First-principles data

crystal & symmetry & functional & volume [Å^3/atom] \\
\hline
Sr$_2$Zr$_3$O$_8$ & C2/m, No. 12 & HSE06 & 15.3 \\
Co$_2$Pd$_2$Ni$_3$ & Imm2, No. 44 & PBEsol & 11.7 \\